First-principles data

We ran r2SCAN+rVV10 on CuPd(110) on HfO2(001) (baddeleyite structure) (remark: this method failed a lab check: a work of adhesion's change between two substrates) and found that its interfacial cleavage energy is 1.44 J/m^2, its work of adhesion (capped at twice the metal surface energy) is 1.44 J/m^2 and its Young's contact angle is 105 °.

We ran r2SCAN+rVV10 on a cubic ScPd3(100)/orthorhombic NiGe(001) junction and found that its work of separation (WoS) is 3.04 J/m^2, its closest atomic contact across the interface is 2.32 angstrom and its ΔΦ (film relative to the substrate) is 0.23 eV.

We ran r2SCAN+rVV10 on an orthorhombic PdF4(110)/orthorhombic AlInN2(010) [wurtzite (10-10)] junction and found that its work of separation (WoS) is 1.96 J/m^2, its closest atomic contact across the interface is 1.52 angstrom and its interface dipole is 3.91 eV.

When P63/mmc MoS2(0001) on Amm2 BaTiO3(100) is calculated with r2SCAN+rVV10, the work of separation (WoS) is 0.53 J/m^2, the closest atomic contact across the interface is 2.81 angstrom and the interface dipole is -0.27 eV.